DFT results

Compound	Case	Method	Remark	I 3d5/2 binding energy plus the adsorbate-free surface's work function minus the 3d5/2 binding energy of I bonded to H in gaseous HI [eV]
clean Mo(110)	I atom (bonded to 3 Mo of the surface) of reacted HI (split into I (on Mo) and H (on Mo)), adsorbate coverage of 0.89 per nm²	RPBE ΔSCF on r²SCAN+rVV10 geometries	not checked against measurements; other products may be lower	-2.90